DFT results

When the reaction SiMe2(nOct)(NMe2) → C12H28NSi* + H* (by C-H scission; SiMe2(nOct)(NMe2) = (dimethylamino)dimethyl(octyl)silane) on bare Cu(111) slab (simulation cell cross-section 1.48 nm²) is calculated with r²SCAN+rVV10 (remark: crowded by its periodic images), the Bader charge of the reacting Cu atom at the transition state is 0.17 e, the Bader charge of the reacting C atom at the transition state is -0.97 e and the Bader charge of the reacting H atom at the transition state is -0.10 e.